First-principles data

Q: What does HSE06+D3(BJ)//r2SCAN+rVV10 give for the clean InP(110) surface with an adsorbed Al_4 cluster (unreacted with the surface) (remark: the same calculation in r2SCAN+rVV10 missed its lab check; may include a change of the surface itself; rests on an intact structure that is metastable against reacting with the surface; the program warned about an electronic state; the heaped form may be barely stable, or a saddle; the flat form isn't level)?
A: The energy of the heaped or upright form less the flat-lying form is 0.99 eV.

Task: estimate the ωB97M-V/C-PCM//B3LYP-D4 result for the aqueous cleavage of the Si-Si bond of SiH(OSiH3)2-SiH3 (a cluster model of silicon's native oxide) by F⁻ (3 extra explicit H2O, [etchant] = 1 M, associative pathway) (remark: this method missed its lab check).
Answer: free energy of the H-transfer transition state TS4 relative to the isolated reactants at 25 °C 39.3 kJ/mol and relative free energy of the product complex (PC) at 25 °C, with the sum of the isolated reactants set to zero -98.9 kJ/mol

Q: What does RPBE on PBEsol geometries give for Nb_W at a ⟨100⟩-type edge dislocation in tungsten (W) (Im-3m) (b = ⟨100⟩, line direction ⟨011⟩, slip plane (011), defect spacing of 8.9 Å along the line) (remark: the same calculation in r2SCAN missed its lab check)?
A: The segregation energy to the dislocation, sign chosen so that positive means attraction is 0.48 eV.

Task: estimate the r2SCAN+rVV10 result for a free-standing (100) film of 4 cation layers cut from polar orthorhombic (Pca21) ZrO2 (polar axis c, with 2 H2O taken up on each face per 26 Å² cell) (remark: not checked against measurements).
Answer: ECoN in cation layer 1 from the surface (mean of both sides) 6.4 and ECoN in cation layer 2 from the surface (mean of both sides) 6.6

Q: What does r2SCAN+rVV10 give for a slab model of the orthorhombic Pca21 HfO₂ (101) surface (free-standing, 8 cation layers) (polar axis: c, substitution: O → 2 Cl, substitutions per face per cell: 1, cell area: 36 Å², face labels: by as-cut polarization) (remark: not checked against measurements; the film left that phase as it relaxed, and what it became depends on the search)?
A: The mean bond length of Cl bound to 1 cation (at the polarization's negative face) is 2.36 Å, the mean Bader charge of Cl bound to 1 cation (at the polarization's negative face) is -0.64 e, the average bond length of 2-fold coordinated Cl at the negative polar surface is 2.68 Å, the mean QTAIM charge of Cl coordinated by 2 cations at the negative-polarization surface is -0.69 e, the average bond length of 3-fold coordinated O at the negative polar surface is 2.08 Å and the mean QTAIM charge of O coordinated by 3 cations at the negative-polarization surface is -1.29 e.

Q: What does PBEsol ΔSCF on r2SCAN+rVV10 geometries give for a surface Ga atom (bonded to 3 N, and to Cl of the adsorbate; 0.1 Å below the adsorbate-free surface's top heavy atom; one of 2 alike) beside the adsorbed product of the step MoO2Cl2 → MoO2Cl* + Cl* on bare GaN(10-10) surface (adsorbate coverage of 1.01 per nm²) (remark: its lab check passed, but had no case like this; the product may have lower forms)?
A: The ΔBE(Ga 2p3/2) vs. the substrate peak is 0.27 eV.

Q: What does r²SCAN give for aluminum-doped ZrO₂ in the polar Pca2_1 phase, Al on 6.25% of cation sites with compensating V_O on 1.56% of O sites (epitaxial constraint: polar phase (001), biaxial strain -2%, orientation of lowest energy for this phase, 1 SQS, Zr₃₀Al₂O₆₃) (remark: not checked against measurements)?
A: The shortest lattice parameter of the pseudocubic cell is 4.953 Å, the pseudocubic lattice parameter bpc, with apc ≤ bpc ≤ cpc is 5.171 Å and the length of the longest pseudocubic cell edge is 5.293 Å.

Q: What does r2SCAN+rVV10 give for the band of the in-plane vibration of H bonded to three Co (mixed with the up-and-down vibration of H bonded to three Co; the highest in wavenumber of 4 such; 6 modes per cell) on Co(0001), with a full layer of H in fcc hollows (0.8 nm² supercell) (remark: not checked against measurements)?
A: The IIR per cell (E ⊥ surface) is 0.0 km/mol.

Q: What does LAK with a full core hole on r2SCAN geometries give for an O atom (of a hydroxyl; neighbours Ga at 1.86 Å (which has 4 O), In at 2.13 Å (5 O); H at 0.973 Å; 0.97 Å from the defect) at interstitial H (charge +1; as a hydroxyl; nearest metals Ga at 2.3 Å, Zn at 2.7 Å, In at 2.7 Å, Ga at 2.9 Å and In at 2.9 Å) in a-In–Ga–Zn–O with cation ratio In:Ga:Zn = 1:3:2 (remark: such values missed their lab check; a learned potential made the glass)?
A: The O K-edge NEXAFS onset shift referenced to the same atom without the defect is 2.34 eV and the centre-of-gravity shift of the O K-edge absorption spectrum with respect to the same atom in the defect-free cell is 1.22 eV.

Q: What does r2SCAN+rVV10 give for the band of the bend of SiH bonded to two Cl and Si (the lower in wavenumber of 2 such; one mode per cell) at the reacting site after the step SiH2Cl2(g) → SiHCl2* + H* (at the two atoms of one dimer (bare Si and bare Si)) on bare Si(001)-2×1 (2.4 nm² supercell) (remark: not checked against measurements; this method's intensities are noisy on Si and Ge, and weak ones by twofold or more; the product may have lower forms)?
A: The IIR per cell (E ⊥ surface) is 75 km/mol.

Task: estimate the HSE06-D3(BJ)//r2SCAN+rVV10 result for the reaction [C5H8N2]H* + RuO4 → [C5H8N2]ORuO2(OH)* at a full inhibitor layer of 1,3-dimethylimidazol-2-ylidene (bound by IMe + H* → C5H9N2*; 0.7 per nm²) on a-SiO₂ with an OH site density of 4.1 sites/nm² (1.45 nm² surface unit cell) (remark: not checked against measurements; one patch of a glass that a learned potential made; the slab has a lower form).
Answer: saddle-point energy relative to the isolated reactants 0.42 eV, Ea from the adsorbed state 1.04 eV and reaction energy with the products still adsorbed, referenced to the separated reactants -2.57 eV

Task: estimate the r2SCAN+rVV10 result for KNbO₃ in its perovskite form (-1% biaxial strain in the (001) film plane, Cm symmetry, axes of the pseudocubic cell with a ≤ b) (remark: not checked against measurements; functionals give different space groups).
Answer: polar displacement parallel to a averaged over niobium sites 0.060 Å, site-averaged Nb polar displacement δb 0.060 Å and avg. Nb polar shift ∥ c 0.164 Å

Q: What does GGA-PBEsol give for bismuth-doped Hf₀.₅Zr₀.₅O₂ in the polar Pca2_1 phase, Bi on 18.8% of cation sites with compensating V_O on 4.69% of O sites (stress-free, single Hf₁₃Zr₁₃Bi₆O₆₁ special quasirandom structure, collective polarization reversal through the Pbcm intermediate with oxygen crossing the cation planes) (remark: the same calculation in r2SCAN+rVV10 missed its lab check; real films switch at far lower fields)?
A: The ideal coercive field from the steepest point of the switching energy profile, forward is 18.2 MV/cm and the intrinsic coercive field for backward switching, from the steepest slope of the energy path is 15.3 MV/cm.

Q: What does scalar-relativistic ωB97M-V give for an isolated neutral Si–Ta atom pair (classical trajectories on the repulsive branch of the lowest potential curve found, at the stated c.m. energy) (remark: not checked against measurements)?
A: The transport cross section at 100 eV is 3.93 Å², the transport cross section at 300 eV is 2.41 Å², the transport cross section at 1000 eV is 1.24 Å² and the transport cross section at 3000 eV is 0.631 Å².

Task: estimate the r2SCAN with HSE06 band edges result for Ti_Al in Al₇BN₈ (Cm) (chemically ordered alloy, 4b site, 4 N neighbors, mean bond length 1.90 Å) (remark: this method missed its lab check).
Answer: maximum stable charge state 1 e

Q: What does r2SCAN+rVV10 give for a P4mm KNbO₃(001) ferroelectric capacitor with SrO-terminated SrMoO₃(001) top and bottom electrodes in short circuit (17 cation planes thick, ending in NbO2, cubic perovskite SrMoO3 strained to fit the film, abrupt single-domain model, planes counted from the interface that the polarization points away from) (remark: not checked against measurements)?
A: The layer-averaged cation Bader charge (cation layer 7) is 2.84 e, the layer-averaged cation Bader charge (cation layer 8) is 0.83 e, the layer-averaged cation Bader charge (cation layer 9) is 2.82 e, the layer-averaged cation Bader charge (cation layer 10) is 0.83 e, the layer-averaged cation Bader charge (cation layer 11) is 2.81 e and the layer-averaged cation Bader charge (cation layer 12) is 0.83 e.

Task: estimate the LAK on r2SCAN geometries result for an O atom (bonded to 3 Ga; 2.77 Å from the defect) at interstitial H (charge -1; as H on metal; nearest metals Ga at 1.5 Å, Ga at 2.1 Å, In at 2.8 Å, Ga at 2.8 Å and In at 2.9 Å) in amorphous oxide of In and Ga in the atomic ratio 1:2 (remark: such values missed their lab check; a learned potential made the glass; usually not the lowest form at this charge).
Answer: ¹⁷O quadrupole coupling C_Q (eQV_zz/h) 5.16 MHz

Q: What does GGA-PBEsol give for AlN (wurtzite), La content 16.7% of all cation sites, adjacent basal planes filled in turn by La (supercell of Al₄₀La₈N₄₈, σij = 0 for all components) (remark: the same calculation in r2SCAN+rVV10 missed its lab check)?
A: The high-frequency relative permittivity ε∞ perpendicular to c is 6.16 and the out-of-plane optical dielectric constant (parallel to c) is 5.68.

Task: estimate the ωB97M-V/C-PCM//B3LYP-D4 result for aqueous Si-Ge scission with HF as the etching species (SiH(SiH₃)₂-GeH₃ cluster for SiGe) (3 extra explicit H2O, [etchant] = 1 M, associative pathway) (remark: this method missed its lab check; no saddle was found, so a constrained structure stands in for it; in ωB97M-V/SMD it lies below a neighboring minimum, so is no barrier from that side).
Answer: Gibbs free energy change ΔG on going from the separated reactants to the second TS (Si–Ge scission) at 25 °C 108.0 kJ/mol

Task: estimate the r2SCAN-D4//ωB97X-D3(BJ) result for the gas-phase dissociative electron attachment e⁻ + RhCp(NH3) → Rh(NH3) + Cp⁻ (remark: not checked against measurements).
Answer: thermodynamic energy threshold E_thr at 0 K 1.82 eV

Q: What does ωB97M-V//ωB97X-D3(BJ) give for loss of neutral Ga(O₂CH)₂ on electron ionization of gaseous Ga(O₂CH)₃ to leave a rearranged O₂CH⁺ cation and 2 free electrons (remark: not checked against measurements)?
A: The thermodynamic energy threshold E_thr at 0 K is 12.08 eV.

Task: estimate the CCSD(T)//PBE0-D3(BJ) result for the gas-phase reaction Al(EtCp)Cl2 → Al(CH3)Cl2 + cyclo[C(CH2)CHCHCHCH] (remark: not checked against measurements).
Answer: reaction enthalpy at 298 K 144.0 kJ/mol

Q: What does RPBE give for a single W adatom on Cu(111) with a quarter monolayer of S (remark: the same calculation in r2SCAN+rVV10 missed its lab check on metal adatoms; the added element's arrangement is assumed)?
A: The energy change on adsorbing an isolated atom on the surface (negative if bound) is -6.675 eV.

Q: What does r2SCAN+rVV10 give for Lu-substituted wurtzite AlN (33.3% cation-site substitution) ((0001) film, biaxial strain ε = -1%, one quasi-random cation arrangement in an Al₃₂Lu₁₆N₄₈ cell) (remark: not checked against measurements)?
A: The ε⊥^S (static, E ⊥ c) is 9.18 and the clamped static relative permittivity along the c axis is 11.57.